- Sn–Ge–Te glass (9 at.% Sn, 30 at.% Ge and 61 at.% Te): r²SCAN with HSE06's shift (remark: a learned potential made the glass; this method failed a lab check: Tauc gap, between like materials) calculated optical gap E_opt from Tauc extrapolation 0.316 eV
- amorphous Ga29S71: r²SCAN with HSE06's shift calculated optical gap E_opt from Tauc extrapolation 2.379 eV
- Sb–Se–S glass (19 at.% Sb, 5 at.% Se and 76 at.% S): r²SCAN with HSE06's shift calculated optical gap E_opt from Tauc extrapolation 2.060 eV, n at 1550 nm 2.356
- amorphous Sb6Te70Se24: r²SCAN with HSE06's shift calculated optical gap E_opt from Tauc extrapolation 0.777 eV, n at 1550 nm 4.134
- In–Te glass (12 at.% In and 88 at.% Te): r²SCAN with HSE06's shift calculated optical gap E_opt from Tauc extrapolation 0.754 eV
- amorphous Sb48Ge16Se29S7: r²SCAN with HSE06's shift (remark: a learned potential made the glass; this method failed a lab check: Tauc gap, between like materials) calculated optical gap E_opt from Tauc extrapolation 0.621 eV
- amorphous Sb12Te54Se34: r²SCAN with HSE06's shift calculated optical gap E_opt from Tauc extrapolation 0.918 eV, n at 1550 nm 3.811
- SiLaSrOx glass (Si:La:Sr = 66:24:10): r²SCAN+U with HSE06's shift (remark: a learned potential made the glass) calculated optical gap E_opt from Tauc extrapolation 6.360 eV, n at 633 nm 1.669
- In–Sb–Se glass (15 at.% In, 5 at.% Sb and 80 at.% Se): r²SCAN with HSE06's shift calculated optical gap E_opt from Tauc extrapolation 1.453 eV
- Sb–S glass (32 at.% Sb and 68 at.% S): r²SCAN with HSE06's shift calculated optical gap E_opt from Tauc extrapolation 1.863 eV, n at 1550 nm 2.592
- GeTe glass (atomic ratio Ge:Te = 25:75): r²SCAN with HSE06's shift (remark: a learned potential made the glass; this method failed a lab check: Tauc gap, between like materials) calculated optical gap E_opt from Tauc extrapolation 0.645 eV
- amorphous Si64Ca29La7 oxide: r²SCAN+U with HSE06's shift (remark: a learned potential made the glass) calculated optical gap E_opt from Tauc extrapolation 6.431 eV, n at 633 nm 1.619
- Sn–Ge–Te glass (8 at.% Sn, 24 at.% Ge and 68 at.% Te): r²SCAN with HSE06's shift (remark: a learned potential made the glass; this method failed a lab check: Tauc gap, between like materials) calculated optical gap E_opt from Tauc extrapolation 0.435 eV
- Ga–Te glass (18 at.% Ga and 82 at.% Te): r²SCAN with HSE06's shift calculated optical gap E_opt from Tauc extrapolation 0.845 eV, n at 1550 nm 3.898
- InTe glass (atomic ratio In:Te = 10:90): r²SCAN with HSE06's shift calculated optical gap E_opt from Tauc extrapolation 0.708 eV, n at 1550 nm 4.522
- amorphous Si37Al33La30 oxide: r²SCAN+U with HSE06's shift (remark: a learned potential made the glass) calculated optical gap E_opt from Tauc extrapolation 6.136 eV, n at 633 nm 1.743
- Sb–Te–S glass (12 at.% Sb, 78 at.% Te and 10 at.% S): r²SCAN with HSE06's shift calculated optical gap E_opt from Tauc extrapolation 0.824 eV, n at 1550 nm 4.035
- Sb–Se glass (36 at.% Sb and 64 at.% Se): r²SCAN with HSE06's shift calculated optical gap E_opt from Tauc extrapolation 1.489 eV, n at 1550 nm 3.067
- In–Te–Se glass (11 at.% In, 39 at.% Te and 50 at.% Se): r²SCAN with HSE06's shift calculated optical gap E_opt from Tauc extrapolation 0.971 eV, n at 1550 nm 3.500
- amorphous Bi70Nb30 oxide: r²SCAN with HSE06's shift (remark: a learned potential made the glass) calculated optical gap E_opt from Tauc extrapolation 3.498 eV, n at 633 nm 2.360
- Ga–Se glass (9 at.% Ga and 91 at.% Se): r²SCAN with HSE06's shift calculated optical gap E_opt from Tauc extrapolation 1.432 eV
- SiLaOx glass (Si:La = 73:27): r²SCAN+U with HSE06's shift (remark: a learned potential made the glass) calculated optical gap E_opt from Tauc extrapolation 6.654 eV, n at 633 nm 1.663
- Ge–Si–Sb–Te glass (28 at.% Ge, 6 at.% Si, 7 at.% Sb and 59 at.% Te): r²SCAN with HSE06's shift (remark: a learned potential made the glass; this method failed a lab check: Tauc gap, between like materials) calculated optical gap E_opt from Tauc extrapolation 0.663 eV
- amorphous Sb19S81: r²SCAN with HSE06's shift calculated optical gap E_opt from Tauc extrapolation 2.165 eV, n at 1550 nm 2.316